First-principles data

Formula  Space group  Case  Theory  Result
Ta2CoAl3  R-3m  neutral missing Ta atom, 24-atom simulation cell  N12  mean density of states in a window of roughly ±0.4 eV centred on EF 0.759 states/eV per atom
SrMnTeO6  P312  -  PBEsol  atomic volume 13.4 Å3/atom
ThRu4P12  Im-3  P-site As, substituted fraction x = 1/24  HSE06  calculated maximum gap around the Fermi energy 0.352 eV; calculated gap between the highest occupied and lowest unoccupied levels 0.352 eV
Hf3MnIr2  P4/mmm  -  PBEsol  K0 210 GPa
Ba3Ge4(100) surface  Immm  10.6 Å thin film  r²SCAN+SOC  mean density of states in a window of roughly ±0.2 eV centred on EF 0.365 states/eV per atom
NbPdSi  Pnma  -  PBEsol  atomic volume 14.8 Å3/atom
TiSi4C5  Cm  -  r2SCAN  calculated maximum gap around the Fermi energy 1.683 eV; calculated gap between the highest occupied and lowest unoccupied levels 1.683 eV
BaCa3Se4  P63/mmc  -  B3PW91  calculated maximum gap around the Fermi energy 3.144 eV; calculated gap between the highest occupied and lowest unoccupied levels 3.144 eV